With r2SCAN+rVV10, we obtain for a shorted capacitor of polar (Pca21) Hf0.5Zr0.5O2 (001) between W(110) electrodes (8 cation planes thick, ordered alloy, bcc W strained to fit the film, abrupt single-domain model, polarization counted from cubic fluorite, with Mg in place of all the outermost cations and 1 O removed for each outermost cation at its top interface, polarized away from the top interface, at the interface that the polarization points toward) (remark: not checked against measurements; the film became distorted at an interface) a 2D density of Hf(film)···W(electrode) close contacts of 15.1 per nm², a minimum Hf(film)–W(electrode) interatomic distance d_min of 2.87 Å and a ⟨d⟩ of Hf(film)–W(electrode) contacts of 3.33 Å.